DFT results

When the (100) face of Co2Ni8Zn (space group C2/m) (18.2 Å film) is calculated with PBEsol, the N(E) within ~0.2 eV of EF is 1.227 states/eV per atom, the spin polarisation near the Fermi level is -70.13 % and the maximum local spin moment is 1.986 Bohr magnetons.